Task: estimate the r2SCAN meta-GGA result for NaLi6TaO6 (space group R-3m).
Answer: nearest neighbours (Li–O) 1.91 Å, nearest neighbours (Ta–O) 2.01 Å and nearest neighbours (Na–Li) 2.92 Å

Q: What does r2SCAN+U+rVV10 give for Cs2RbVCl6 (space group Fm-3m)?
A: The nearest neighbours (V–Cl) is 2.38 Å, the nearest neighbours (Rb–Cl) is 3.03 Å and the nearest neighbours (Cs–Cl) is 3.84 Å.